First-principles data

[r²SCAN] CdRbCl₂Br (P4/mmm), +1% uniaxial strain along [001]: average electron effective mass = 0.24 m_e
[GFN1-xTB (tight binding)] moissanite-6H (silicon carbide), +0.75% shear strain between [1-100] and [11-20] (remark: doubtful): average electron effective mass = 0.61 m_e [experimental value: unstrained SiC (6H, P63mc): electron mass = 0.69 m_e]